Mo3WSb6 in Cm by r²SCAN -> density ρ 9.382 g/cm^3, average nearest-neighbor distance 2.720 angstrom, cell length a 14.59 angstrom, length of lattice vector b 3.413 angstrom, c-axis lattice parameter 10.49 angstrom, β angle of the conventional unit cell 125.4 °
IrRuY8Se6 in Immm, no. 71 by r²SCAN -> density ρ 6.269 g/cm^3, average nearest-neighbor distance 2.800 angstrom, cell length a 8.014 angstrom, length of lattice vector b 8.437 angstrom, c-axis lattice parameter 11.58 angstrom, average distance between Ir and its 6 nearest neighbours 2.768 angstrom
Au4Cs2AsP in Amm2, no. 38 by HSE -> density ρ 7.189 g/cm^3, average nearest-neighbor distance 2.719 angstrom, cell length a 7.708 angstrom, length of lattice vector b 4.677 angstrom, c-axis lattice parameter 14.86 angstrom, average distance between P and its 4 nearest neighbours 2.372 angstrom
V2TaHfGe2 in Cmcm, no. 63 by r²SCAN -> density ρ 10.66 g/cm^3, average nearest-neighbor distance 2.612 angstrom, cell length a 5.172 angstrom, length of lattice vector b 14.13 angstrom, c-axis lattice parameter 5.172 angstrom, average distance between Ta and its 5 nearest neighbours 2.681 angstrom
LaY5Ir2O14 in C2/m by r²SCAN -> density ρ 6.910 g/cm^3, average nearest-neighbor distance 2.085 angstrom, cell length a 7.361 angstrom, length of lattice vector b 10.50 angstrom, c-axis lattice parameter 7.409 angstrom, β angle of the conventional unit cell 90.16 °
W4S4TeSe3 in Cm, no. 8 by r2SCAN+D3(BJ) -> density ρ 8.582 g/cm^3, average nearest-neighbor distance 2.485 angstrom, cell length a 26.49 angstrom, length of lattice vector b 3.257 angstrom, c-axis lattice parameter 5.635 angstrom, β angle of the conventional unit cell 102.2 °
Pt3PdCr in Cm, no. 8 by r²SCAN -> density ρ 16.52 g/cm^3, average nearest-neighbor distance 2.749 angstrom, average distance between Pd and its 12 nearest neighbours 2.767 angstrom, average distance between Pt and its 12 nearest neighbours 2.766 angstrom
Ta8B3P in P422 by r²SCAN -> density ρ 14.85 g/cm^3, average nearest-neighbor distance 2.446 angstrom, cell length a 5.859 angstrom, c-axis lattice parameter 4.922 angstrom, average distance between B and its 10 nearest neighbours 2.480 angstrom, average distance between P and its 10 nearest neighbours 2.549 angstrom
AlZr3Hf2 in Amm2, no. 38 by r²SCAN -> density ρ 8.399 g/cm^3, average nearest-neighbor distance 3.051 angstrom, cell length a 5.019 angstrom, length of lattice vector b 9.432 angstrom, c-axis lattice parameter 5.493 angstrom, average distance between Hf and its 12 nearest neighbours 3.127 angstrom
PtIrBaS4O2 in C2, no. 5 by r²SCAN -> density ρ 6.134 g/cm^3, average nearest-neighbor distance 2.196 angstrom, cell length a 5.589 angstrom, length of lattice vector b 10.46 angstrom, c-axis lattice parameter 6.396 angstrom, β angle of the conventional unit cell 97.59 °
Ga4In3TlC6 in Pm, no. 6 by r²SCAN -> density ρ 6.904 g/cm^3, average nearest-neighbor distance 2.052 angstrom, cell length a 6.542 angstrom, length of lattice vector b 3.506 angstrom, c-axis lattice parameter 9.826 angstrom, β angle of the conventional unit cell 106.2 °
Sr2B4SnPbS12 in P-1, no. 2 by GGA-PBEsol -> density ρ 3.406 g/cm^3, average nearest-neighbor distance 1.996 angstrom, cell length a 6.067 angstrom, length of lattice vector b 7.856 angstrom, c-axis lattice parameter 10.63 angstrom, average distance between Pb and its 6 nearest neighbours 2.722 angstrom
Al2Ag5CuNi2 in Pm, no. 6 by r²SCAN -> density ρ 8.521 g/cm^3, average nearest-neighbor distance 2.632 angstrom, cell length a 4.888 angstrom, length of lattice vector b 2.818 angstrom, c-axis lattice parameter 11.06 angstrom, β angle of the conventional unit cell 98.15 °
FeSN in Pmn2_1, no. 31 by GGA-PBEsol -> density ρ 5.705 g/cm^3, average nearest-neighbor distance 1.791 angstrom, cell length a 2.892 angstrom, length of lattice vector b 4.109 angstrom, c-axis lattice parameter 4.992 angstrom, nearest-neighbor distance averaged over N atoms 1.689 angstrom
NiPrON in Pmmm, no. 47 by GGA-PBEsol -> density ρ 8.233 g/cm^3, average nearest-neighbor distance 2.042 angstrom, average distance between O and its 2 nearest neighbours 1.913 angstrom, average distance between N and its 2 nearest neighbours 1.889 angstrom
Ta2PtTe3Se3 in Cm, no. 8 by r2SCAN+rVV10 -> density ρ 8.710 g/cm^3, average nearest-neighbor distance 2.591 angstrom, cell length a 13.31 angstrom, length of lattice vector b 3.479 angstrom, c-axis lattice parameter 11.01 angstrom, β angle of the conventional unit cell 118.3 °
InGa5Sb3Bi3 in Pmm2, no. 25 by r²SCAN -> density ρ 6.401 g/cm^3, average nearest-neighbor distance 2.701 angstrom, cell length a 4.465 angstrom, length of lattice vector b 13.42 angstrom, c-axis lattice parameter 6.301 angstrom, average distance between Bi and its 4 nearest neighbours 2.746 angstrom
Rb3K3Cd6As4P2 in C2/m by HSE -> density ρ 4.223 g/cm^3, average nearest-neighbor distance 2.940 angstrom, cell length a 7.805 angstrom, length of lattice vector b 13.52 angstrom, c-axis lattice parameter 10.51 angstrom, β angle of the conventional unit cell 90.00 °
SrBaCdPbTe4 in P-1 by r²SCAN -> density ρ 6.002 g/cm^3, average nearest-neighbor distance 3.226 angstrom, cell length a 9.325 angstrom, length of lattice vector b 9.365 angstrom, c-axis lattice parameter 9.378 angstrom, average distance between Ba and its 6 nearest neighbours 3.394 angstrom
TaCaNO2 in Pmc2_1, no. 26 by r²SCAN -> density ρ 7.014 g/cm^3, average nearest-neighbor distance 2.027 angstrom, cell length a 3.930 angstrom, length of lattice vector b 5.631 angstrom, c-axis lattice parameter 5.714 angstrom, average distance between Ca and its 12 nearest neighbours 2.842 angstrom
Ga6PNAs3Sb in Pm, no. 6 by r²SCAN -> density ρ 5.343 g/cm^3, average nearest-neighbor distance 2.287 angstrom, cell length a 5.452 angstrom, length of lattice vector b 3.905 angstrom, c-axis lattice parameter 11.82 angstrom, β angle of the conventional unit cell 90.00 °
ScTiNi4AlGa in Imm2 by r²SCAN -> density ρ 6.437 g/cm^3, average nearest-neighbor distance 2.457 angstrom, cell length a 4.017 angstrom, length of lattice vector b 15.66 angstrom, c-axis lattice parameter 6.960 angstrom, average distance between Al and its 6 nearest neighbours 2.408 angstrom
Pd4Gd2Si3Ge in Amm2, no. 38 by GGA-PBEsol -> density ρ 8.720 g/cm^3, average nearest-neighbor distance 2.532 angstrom, cell length a 5.868 angstrom, length of lattice vector b 5.844 angstrom, c-axis lattice parameter 9.963 angstrom, average distance between Si and its 5 nearest neighbours 2.415 angstrom
Sn2FeCrCu4S8 in I-4m2, no. 119 by r²SCAN -> density ρ 4.458 g/cm^3, average nearest-neighbor distance 2.323 angstrom, cell length a 7.767 angstrom, c-axis lattice parameter 10.57 angstrom, average distance between Fe and its 4 nearest neighbours 2.327 angstrom, average distance between Cr and its 4 nearest neighbours 2.371 angstrom
ordered Ta0.25Nb0.75Sn2 in P422, no. 89 by r²SCAN -> density ρ 8.698 g/cm^3, average nearest-neighbor distance 2.899 angstrom, cell length a 6.947 angstrom, c-axis lattice parameter 5.575 angstrom, average distance between Ta and its 10 nearest neighbours 2.921 angstrom, average distance between Nb and its 10 nearest neighbours 2.925 angstrom
CaAu4Al8 in I4/mmm by r²SCAN -> density ρ 7.673 g/cm^3, average nearest-neighbor distance 2.695 angstrom, cell length a 8.967 angstrom, average distance between Au and its 10 nearest neighbours 2.747 angstrom
Sc8Se5S in Immm by r²SCAN -> density ρ 4.327 g/cm^3, average nearest-neighbor distance 2.620 angstrom, cell length a 7.498 angstrom, length of lattice vector b 7.584 angstrom, c-axis lattice parameter 10.62 angstrom, average distance between S and its 6 nearest neighbours 2.571 angstrom
In2AlN2Sb in Cm, no. 8 by r²SCAN -> density ρ 6.018 g/cm^3, average nearest-neighbor distance 2.118 angstrom, average distance between Sb and its 4 nearest neighbours 2.698 angstrom
AsP5Te6 in Cm, no. 8 by r2SCAN+D3(BJ) -> density ρ 5.665 g/cm^3, average nearest-neighbor distance 2.643 angstrom, average distance between As and its 3 nearest neighbours 2.518 angstrom, average distance between P and its 3 nearest neighbours 2.674 angstrom
Rh6Mn6ScLaP8 in P-6m2, no. 187 by GGA-PBEsol -> density ρ 8.038 g/cm^3, average nearest-neighbor distance 2.395 angstrom, cell length a 6.775 angstrom, c-axis lattice parameter 7.165 angstrom, average distance between Sc and its 12 nearest neighbours 2.910 angstrom, average distance between La and its 12 nearest neighbours 2.960 angstrom
BiPt2SbAs2 in P2_1, no. 4 by r²SCAN -> density ρ 11.42 g/cm^3, average nearest-neighbor distance 2.582 angstrom, cell length a 6.327 angstrom, length of lattice vector b 6.327 angstrom, c-axis lattice parameter 6.327 angstrom, β angle of the conventional unit cell 91.20 °
Ca2Rb3CsH8 in Amm2, no. 38 by HSE -> density ρ 2.579 g/cm^3, average nearest-neighbor distance 2.480 angstrom, cell length a 6.404 angstrom, length of lattice vector b 6.403 angstrom, c-axis lattice parameter 15.00 angstrom, average distance between Cs and its 9 nearest neighbours 3.189 angstrom